{"compound": "rhombohedral BaLa2Si2S2", "space_group": "No. 166", "system": "(10-17) slab", "method": "DFT (r2SCAN)", "surface energy [J m-2]": 0.6}
{"compound": "orthorhombic SiS2", "space_group": "Ibam", "system": "(130) surface", "method": "r2SCAN+rVV10", "surface energy [J m-2]": 0.1}
{"compound": "Nb5Zn2Si", "space_group": "I4/mcm", "method": "DFT (r2SCAN)", "density [g/cm^3]": 7.91, "energy relative to competing phases [meV/atom]": 31, "cohesive energy of the solid [eV atom⁻¹]": 5.26, "DOS at E_F [per eV per atom]": 0.42}
{"compound": "orthorhombic bismuth pyrotitanate", "space_group": "No. 46", "system": "(100) slab", "method": "DFT (r2SCAN)", "surface energy [J m-2]": 0.8}
{"compound": "K2CaBi2", "space_group": "P4/mbm", "method": "r2SCAN+rVV10", "volume [Å³/atom]": 39}
{"compound": "hexagonal aluminium monotelluride", "space_group": "No. 194", "system": "temperature: 300", "method": "r2SCAN+rVV10", "κ_ph ∥ c (300 K, BTE, r2SCAN) [W m-1 K-1]": 1.78}
{"compound": "trigonal K2C6F", "space_group": "No. 164", "method": "DFT (r2SCAN)", "shear modulus [GPa]": 57, "Young's modulus E [GPa]": 138}
{"compound": "rhombohedral copper(I) borate", "space_group": "No. 167", "system": "temperature: 300", "method": "r2SCAN+U", "κ_L along c at 300 K (r2SCAN+U, phonon BTE) [W m-1 K-1]": 1.31}